Simulation summary

Task: estimate the r2SCAN meta-GGA result for Pt<sub>9</sub>AuAl<sub>2</sub> in P4/mmm.
Answer: spectral position of the reflectivity minimum 700 nm and reflectance at the dip 62 %